Compound & Space group & Case & Method & Average outward displacement of the defect's nearest neighbors [Å] & Largest atomic shift in the host crystal [Å] \\
\hline
ordered Cd$_{0.2}$Zn$_{0.8}$Te & Cm & point defect Cd$_\text{Zn}^{0}$ (site 3 of 4), 30-atom cell & GGA-PBEsol & 0.136 & 0.144 \\
Sn3Ge4Si3 & Cm & neutral Ge vacancy (next to 3 Ge and 1 Si), 30-atom cell & r²SCAN & -0.605 & 2.269 \\
FeCo$_{2}$Pt & Pmmm & point defect Co$_\text{Pt}^{0}$, 32-atom cell & GGA-PBEsol & -0.053 & 0.062 \\
Ba$_{3}$ZrSn$_{2}$O$_{9}$ & P4/mmm & point defect Zr$_\text{Sn}^{0}$, 30-atom cell & GGA-PBEsol & 0.012 & 0.027 \\
IrCo$_{3}$Si$_{4}$ & R3 & point defect Co$_\text{Ir}^{0}$, 32-atom cell & r²SCAN & -0.057 & 0.091 \\
ordered PbS$_{0.125}$Se$_{0.375}$Te$_{0.5}$ & C2/m & point defect V$_\text{Te}^{0}$ (site 1 of 2), 32-atom cell & GGA-PBEsol & -0.122 & 0.174 \\
Ti$_{3}$MoAl$_{2}$N$_{2}$ & P3m1 & point defect V$_\text{Mo}^{0}$, 32-atom cell & GGA-PBE & -0.033 & 0.074 \\
CdAlInTe$_{4}$ & I-4 & point defect V$_\text{Cd}^{0}$, 35-atom cell & r²SCAN & -0.270 & 0.297 \\
Ge$_{7}$Si$_{5}$ & P1 & point defect V$_\text{Ge}^{0}$ (site 2 of 7), 24-atom cell & GGA-PBE & -0.090 & 0.345 \\
ordered In$_{0.5}$GaAl$_{0.5}$O$_{3}$ & R3 & point defect V$_\text{In}^{0}$, 40-atom cell & GGA-PBE & 0.115 & 0.372 \\
Pd3Zn & P63/mmc & neutral Pd vacancy, 24-atom cell & GGA-PBE & -0.042 & 0.133 \\
ReTcO6 & P4/mmm & neutral O vacancy (next to 2 Re), 32-atom cell & GGA-PBEsol & 0.035 & 0.155 \\
PtCuAl$_{3}$ & P3m1 & point defect V$_\text{Pt}^{0}$, under +2% of biaxial strain in the (0001) plane, 45-atom cell & GGA-PBE & -0.078 & 0.224 \\
EuCo2Al9 & P6/mmm & neutral Co vacancy, 24-atom cell & GGA-PBE & -0.009 & 0.137 \\
In3GaSe3S & P3m1 & neutral In vacancy (site 1 of 3), 32-atom cell & PBE+D3(BJ) & -0.778 & 1.326 \\
ordered In$_{0.5}$Ga$_{0.5}$P & Pm & point defect V$_\text{In}^{0}$ (site 2 of 3), 24-atom cell & GGA-PBEsol & -0.243 & 0.387 \\